Calculated properties

LDA run on Cs2SiH6 (space group Fm-3m) finished: frequency of the lowest Γ-point optical mode (negative values denote imaginary frequencies) = 77.00 cm^-1, mean electronic dielectric constant ε∞ = 3.553, static refractive index n(0) averaged over directions = 1.885, birefringence Δn (ne − no) = 0.000
HSE06 run on RuNiAl2 (space group P4/mmm) finished: frequency of the lowest Γ-point optical mode (negative values denote imaginary frequencies) = 163.2 cm^-1
GGA-PBEsol run on AgF2H (space group R-3m), +2% biaxial strain in the (0001) plane, other dimensions held finished: frequency of the lowest Γ-point optical mode (negative values denote imaginary frequencies) = 101.9 cm^-1, mean electronic dielectric constant ε∞ = 2.423, static refractive index n(0) averaged over directions = 1.557
SevenNet-l3i5 (machine-learned potential) run on Nb6NiAu (space group Pm-3) finished: frequency of the lowest Γ-point optical mode (negative values denote imaginary frequencies) = 78.30 cm^-1